Calculated properties

When the (001) surface of Co2Pd6Ni (Fmmm) (11.4 Å film) is calculated with SevenNet-l3i5 (machine-learned potential), the surface energy is 1.63 J/m².
When the Ru-Co-Ni compound RuCo$_5$Ni$_4$ (Pm) is calculated with MACE-MPA-0 (machine-learned potential), the shear modulus (Hill average) is 101.8 GPa, the Young's modulus (Hill average) is 263.8 GPa and the Poisson's ratio (Hill average) is 0.295.
When WNiP (tungsten nickel phosphide) (P-62m) is calculated with DFT-HSE06, the calculated band gap is 0.00 eV.
When Sn$_4$TeS$_7$ (P3m1) is calculated with GW (G0W0@r²SCAN), the calculated band gap is 1.76 eV.
When a neutral Ta vacancy defect (Vac$_{\mathrm{Ta}}$) (next to 8 Ru, 4 Ta and 2 Ti) in Ti-Ta-Nb-Ru compound Ti$_3$Ta$_2$NbRu$_6$ (P4mm) (supercell size: 24 atoms) is calculated with vdW-DF-cx, the density of states within about 0.4 eV of the Fermi level is 0.462 states/eV per atom.
When the Cr-Fe-Ga compound CrFe$_8$Ga$_3$ (P1) (dopants on mutually distant sites) is calculated with DFT-r2SCAN (remark: doubtful), the density of states within about 0.4 eV of the Fermi level is 0.607 states/eV per atom, the spin polarisation near the Fermi level is -25.21 %, the net spin moment of the cell is 32.06 μB and the largest spin moment on one atom is 2.878 μB.
When the Y-Au-Ga compound Y$_3$Au$_7$Ga$_4$ (P-1) is calculated with DFT-r2SCAN, the lattice constant a is 4.340 Å, the lattice constant b is 8.379 Å and the lattice constant c is 8.518 Å.
When a Cl substitutional on S (Cl$_{\mathrm{S}}$) (site 2 of 4) in SrB$_2$S$_4$ (Cc) (1/24 substitution) is calculated with r²SCAN+D4, the substitution energy is 1.44 eV.
We ran v2-sregTM on niobium(IV) sulfide (P-6m2) and found that its density of states within about 0.4 eV of the Fermi level is 0.716 states/eV per atom.
When a Sb substitutional on Se (Sb$_{\mathrm{Se}}$) in TeOSe (P2$_1$/m) (1/8 substitution) is calculated with HSE06+D3(BJ), the calculated gap between filled and empty levels is 0.836 eV, the net spin moment of the cell is 1 μB and the largest spin moment on one atom is 0.421 μB.
We ran DFT-r2SCAN on the (0 0 1) surface of Ni-Al compound Ni$_4$Al (I4/m) (3.5 Å thick) and found that its density of states within about 0.2 eV of the Fermi level is 1.417 states/eV per atom.
When Zn2MnNbO6 (P1) is calculated with PBEsol+DMFT, the largest lasting moment of a d shell in the paramagnet is 3.888 μB and the largest instantaneous moment of a d shell is 3.968 μB.
We ran PET-OMAD-S (machine-learned potential) on a neutral Zn vacancy defect (Vac$_{\mathrm{Zn}}$) in Ba-Zn-Sn compound Ba$_3$Zn$_2$Sn$_2$ (C2/m) (28-atom simulation cell, with respect to the elemental phases) and found that its formation energy is 0.55 eV.
We ran DFT-r2SCAN on the (110) surface of Mg2NbPd3 (P4/mmm) (6.2 Å film) and found that its surface energy is 1.55 J/m².
We ran CAM-B3LYP on Cd4Zn2STe5 (Cm) and found that its calculated widest gap near the Fermi level is 3.822 eV and its calculated gap between filled and empty levels is 3.822 eV.
We ran MACE-MPA-0 (machine-learned potential) on the Y-Pt-Al compound Y$_2$PtAl (P4/mmm) and found that its lowest optical phonon at the zone centre (negative if imaginary) is 80.11 cm⁻¹.
When the (100) surface of Ti3Ta (Imm2) (4.2 Å film) is calculated with DFT-HSE06, the calculated band gap is 0.00 eV. When bulk Ti3Ta (phase not stated) is measured, the band gap is 0 eV (a metal, no gap).
We ran DFT-HSE06 on the Nb-Au-Al compound NbAuAl (P-6m2) and found that its density of states within about 0.2 eV of the Fermi level is 0.467 states/eV per atom and its mean Fermi velocity is 3.308 10⁵ m/s.
We ran rev-vdW-DF2 on the (0 1 0) surface of HfNbTi$_2$C$_4$ (hafnium niobium titanium carbide) (Cm) (4.7 Å thick) and found that its density of states within about 0.2 eV of the Fermi level is 0.475 states/eV per atom.
When the baria (10-10) surface (P6$_3$/mmc) (7.8 Å thick) is calculated with SevenNet-l3i5 (machine-learned potential), the surface energy is 0.41 J/m².
We ran optB86b-vdW on a sheet of Hf2TiSe4Te2 (C2/m) (1 layer) and found that its work function is 5.19 eV.
When the (1 0 1) surface of Zr-Au-Ga compound Zr$_4$AuGa (P4/mcc) (4.2 Å thick) is calculated with DFT-r2SCAN, the mean distance to the nearest neighbour is 2.796 Å, the distance between the film's outermost nuclei is 2.661 Å and the shortest distance between two atoms is 2.714 Å.
When a Cl substitutional on Se (Cl$_{\mathrm{Se}}$) (site 7 of 7) in HfZr$_4$Se$_7$Te$_3$ (P3m1) (1/21 substitution) is calculated with HSE12s, the density of states within about 0.4 eV of the Fermi level is 0.220 states/eV per atom.
When a sheet of HfVS2Te2 is calculated with HSE03, the largest spin moment on one atom is 1.720 μB.